Computed values

hydrogen-assisted abstraction RhCl(CO)₂* + H* → Rh(CO)₂* + HCl* on Rh(111) precovered with 11.9 H per nm², A = 1.01 nm²
functional: r²SCAN+rVV10//rev-vdW-DF2
remark: the same calculation in rev-vdW-DF2 missed its lab check on clean surfaces' barriers; no saddle was found on the path; the slab's lower magnetic state isn't used
proposed-path barrier height with the reactants adsorbed far apart as the zero of energy: 1.66 eV

surface reaction MoO₂I₂(ads) + AlH₂(ads) → AlH₂I(ads) + MoO₂I(ads) on Mo(110)
functional: r²SCAN+rVV10//rev-vdW-DF2
remark: the same calculation in rev-vdW-DF2 missed its lab check; no saddle, and the path may rise further
proposed-path barrier height with the reactants adsorbed far apart as the zero of energy: 1.22 eV

the reaction Ta(NH2)I2* + H* → Ta(NH2)I* + HI* on N-terminated ε-TaN(10-11)
functional: RPBE//rev-vdW-DF2
remark: a much lower path may exist; no saddle, and the path may rise further
proposed-path barrier height with the reactants adsorbed far apart as the zero of energy: 3.01 eV

reaction CuI* + H* → Cu* + HI* on Cu(111)
functional: rev-vdW-DF2
remark: this method missed its lab check; probably too high; no saddle, and the path may rise further; the top lies below the separated reactants or products
proposed-path barrier height with the reactants adsorbed far apart as the zero of energy: 1.61 eV